Simulation summary

We ran r²SCAN+rVV10 on the (101) facet of Ge3SiS8 [P-4] and found that its surface energy is 0.7 J/m².

We ran r2SCAN meta-GGA on the (10-1) facet of beryllium orthovanadate [C2] and found that its surface energy is 0.3 J/m².

When the (101) facet of magnesium ditelluride [Pnnm] is calculated with r²SCAN+rVV10, the surface energy is 0.4 J/m².

When the (101) facet of stannite HgCu2SiTe4 [I-42m] is calculated with r2SCAN meta-GGA, the surface energy is 0.3 J/m².

We ran r²SCAN+rVV10 on the (11-1) facet of VRbCl6 [C2/c] and found that its surface energy is 0.2 J/m².

We ran r²SCAN+rVV10 on the (114) facet of SnBeLi2Te4 [I-4] and found that its surface energy is 0.5 J/m².

We ran DFT (PBEsol) on the (10-12) surface of BaHg5 [P6/mmm] and found that its surface energy is 0.4 J/m².

We ran r2SCAN meta-GGA on the (110) facet of L10 IrMn [P4/mmm] and found that its surface energy is 2.8 J/m².

When the (001) surface of NaPd3Hg5 [Aem2] is calculated with r2SCAN meta-GGA, the surface energy is 0.6 J/m².

We ran r2SCAN meta-GGA on the (811) facet of TaZr6SbO17 [Ima2] and found that its surface energy is 1.4 J/m².

We ran r²SCAN+rVV10 on the (001) surface of PSe [P21/c] and found that its surface energy is 0.1 J/m².

We ran r2SCAN meta-GGA on the (101) surface of MnNiAs [Pnma] and found that its surface energy is 1.0 J/m².

We ran r2SCAN meta-GGA on the (11-21) facet of Ca3BaNa3 [P-6m2] and found that its surface energy is 0.4 J/m².

When the (001) surface of Cu2SiTe3 [Pnnm] is calculated with r2SCAN meta-GGA, the surface energy is 0.2 J/m².

When the (110) surface of ScGa7P8 [F-43m] is calculated with r2SCAN meta-GGA, the surface energy is 0.8 J/m².

We ran r2SCAN meta-GGA on the (01-2) facet of Zr3Lu4O12 [P-1] and found that its surface energy is 1.1 J/m².

When the (001) facet of Nb2TaO3 [P4/mmm] is calculated with r2SCAN meta-GGA, the surface energy is 1.7 J/m².

When the (211) facet of Mg4Sc4O3 [F-43m] is calculated with r²SCAN+rVV10, the surface energy is 0.8 J/m².

When the (102) facet of dimolybdenum carbide [Pbcn] is calculated with DFT-LDA, the surface energy is 3.2 J/m².

We ran r2SCAN meta-GGA on the (111) facet of VCsN2 [Fd-3m] and found that its surface energy is 1.1 J/m².

When the (111) facet of TiPb2O4 [P4_2/mbc] is calculated with r2SCAN meta-GGA, the surface energy is 0.5 J/m².

When the (10-1) surface of Ta2W3Si10 [C2/m] is calculated with r2SCAN meta-GGA, the surface energy is 2.4 J/m².

We ran DFT (PBEsol) on the (001) facet of Zn3Pt3TiHf2 [Cmcm] and found that its surface energy is 1.8 J/m².

When the (0001) facet of Mg6Sr3Si5 [P6_3/m] is calculated with r2SCAN meta-GGA (remark: may be polar), the surface energy is 1.0 J/m².

We ran r²SCAN+rVV10 on the (001) facet of YScO4 [Cm] (remark: may be polar) and found that its surface energy is 1.7 J/m².

When the (12-32) facet of Zn17Y2 [R-3m] is calculated with r2SCAN meta-GGA, the surface energy is 1.3 J/m².

We ran r2SCAN meta-GGA on the (001) surface of Na3LiMg4Al2(PO4)6 [C2] (remark: perhaps lowered by a distortion) and found that its surface energy is 1.1 J/m².

When the (101) facet of BeMnB3 [P2/m] (nonmagnetic calculation) is calculated with DFT (PBEsol), the surface energy is 2.8 J/m².

When the (011) facet of TaTiO4 [P2_1/c] is calculated with r2SCAN meta-GGA, the surface energy is 0.8 J/m².

We ran r2SCAN meta-GGA on the (102) facet of Sn4Mn4La3Sr [Pm] and found that its surface energy is 0.9 J/m².

We ran r²SCAN+rVV10 on the (10-11) facet of In6Cu3TlSiTe13 [R3] (remark: may be polar) and found that its surface energy is 0.5 J/m².

When the (210) facet of FeMo8Ta [P4/m] is calculated with r2SCAN meta-GGA, the surface energy is 3.1 J/m².